First-principles data

Task: estimate the transition-state theory on ωB97M-V//r²SCAN+rVV10 result for the reaction O-H* + SiMe3(NEt2) → O-SiMe3* + HNEt2 (SiMe3(NEt2) = (diethylamino)trimethylsilane) on methylated a-SiO2 slab modeling SiOCH, bearing 2.8 Si-CH3 groups and 1.4 OH groups per nm² (at a gas pressure of 10 Pa, in a 1.45 nm² simulation cell) (remark: r2SCAN+rVV10 missed its lab check on sticking probabilities; one patch of a glass that a learned potential made; the slab may have a lower form).
Answer: Arrhenius activation energy of the reaction from the adsorbed state (250 °C) 0.50 eV, log10 of the rate constant of the reaction from the adsorbed state in s⁻¹ (250 °C) 6.8, log10 of the reverse rate constant in s⁻¹ (250 °C) -0.1 and log10 of the reaction probability per collision (250 °C) -4.5

Task: estimate the r²SCAN with HSE06 band edges result for the As(i) defect in bixbyite yttrium oxide (remark: a lower state may be missing).
Answer: zero phonon line (hole capture at charge -1) 3.10 eV, relaxation energy (hole capture at charge -1) 1.49 eV and emission width at 300 K (hole capture at charge -1) 0.70 eV

Task: estimate the scalar-relativistic ωB97M-V result for an isolated system of one neutral gallium atom and one neutral zirconium atom (most stable electronic state found within the spin-unrestricted approach) (remark: unlike r2SCAN's).
Answer: net number of unpaired spins (0.3 Å apart) 1 and net number of unpaired spins (2 Å apart) 1

Q: What does ωB97X-D3(BJ) give for gaseous NiF2⁺ (quartet, cation of: nickel difluoride)?
A: The Hirshfeld charge on the Ni atom is 1.08 e, the Hirshfeld charge on each F atom is -0.04 e, the Hirshfeld spin population on the Ni atom is 2.10 and the Hirshfeld spin population on each F atom is 0.45.

Task: estimate the HSE06 on r²SCAN+rVV10 geometries result for Hf0.25Zr0.75O2 in the tetragonal P42/nmc phase with 3.12% cerium substitution on the cation sublattice (fully relaxed Zr24Hf7CeO64 supercell, one special quasi-random structure) (remark: the same calculation in r2SCAN+rVV10 missed its lab check).
Answer: energy relative to the polar Pca21 phase 36.2 meV per formula unit

Q: What does r²SCAN+rVV10 give for the reaction [S]* + Mo(CO)6 → [S]Mo(CO)5* + CO at a full inhibitor layer of benzenethiol (bound by PhSH → C6H5* + S* + ½ H2; 2.0 per nm²) on clean Mo(110) surface (cell footprint 1.54 nm²) (remark: an unconfirmed saddle)?
A: The reacting Mo-S distance at the transition state is 3.95 Å and the reacting Mo-C distance at the transition state is 2.82 Å.

Q: What does CCSD(T)//ωB97X-D3(BJ) give for the reaction InCl(NH2)(g) → In(NH2)(g) + Cl(g) (remark: not checked against measurements)?
A: The bond dissociation energy at 0 K is 2.18 eV.

Q: What does HSE06 ΔSCF on r²SCAN+rVV10 geometries give for a surface Si atom (bonded to 3 Si, and to Al of the adsorbate; 0.2 Å below the adsorbate-free surface's top heavy atom) beside intact adsorbed AlMe2Cl on bare Si(100), with buckled dimers (p(2×2)) (coverage 0.85 per nm²) (remark: its lab check passed, but had no case like this; partly dissociated, with a bond stretched by over 18%; at best metastable, as a reacted form is lower)?
A: The core-level Si 2p3/2 binding energy (from the vacuum level of the adsorbate-free surface, calibrated to one measured line) is 103.99 eV and the core-level Si 2p3/2 binding-energy shift (relative to the substrate's own line) is -0.30 eV.

Q: What does rev-vdW-DF2 give for the reaction NiCp(NO)(g) + 3 SiH2I2(g) → NiSi2(s) + SiI2(g) + 2 C2H2(g) + CO(g) + NH3(g) + 4 HI(g) (remark: this method missed its lab check, putting depositions too far uphill)?
A: The electronic reaction energy is 5.05 eV, the reaction free energy with each gas at 1 bar (200 °C) is 1.33 eV, the reaction free energy with each gas at 1 bar (300 °C) is 0.61 eV and the reaction free energy with each gas at 1 bar (400 °C) is -0.11 eV.

Q: What does TASK on r²SCAN geometries give for GaAs (space group F-43m) doped with 3.4×10²⁰ cm⁻³ Te occupying 1.56% of the As sublattice (neutral dopants arranged periodically, fixed undoped r2SCAN cell, without spin-orbit interaction) (remark: not checked against measurements; the sampled k-points may miss some valleys)?
A: The Fermi level above the conduction band edge (undoped host with as many electrons in jellium) is 0.538 eV.

Q: What does DFT-PBEsol give for interstitial H at the (103)[010] symmetric tilt grain boundary in C11b MoSi2 (one solute atom per 0.99 nm²) (remark: not checked against measurements)?
A: The Rice-Wang change in the work of separation per solute atom (negative if embrittling) (solute at its most stable site on either fracture surface) is -1.32 eV.

Q: What does RPBE-D3//r²SCAN+rVV10 give for SiCl2 on an amorphous Al2O3 film surface with [OH] = 7.2 nm⁻² (coverage 0.90 per nm², reacted: SiOHCl2 (with OH from the surface, on Al)) (remark: not checked against measurements; one small patch, and a learned potential made the glass; the surface is metastable, as it has a lower form; other products may be lower)?
A: The reactive adsorption energy from the gas (negative if exothermic) is -1.77 eV.